Simulation summary

step in which adsorbed CH3C(CH2)C(CH2)(CH3)O and adsorbed O react to give adsorbed CH3C(CH)C(CH2)(CH3)O and adsorbed OH on Ru(0001) by optB88-vdW//rev-vdW-DF2 (remark: not checked against measurements) => ΔE_rxn (species adsorbed separately) 0.53 eV
the reaction SiH* → H* + Si* on Mo(110) precovered with 7.1 SiCl per nm², 1.12 nm² cell by r2SCAN+rVV10//rev-vdW-DF2 (remark: not checked against measurements) => ΔE_rxn (species adsorbed separately) 0.78 eV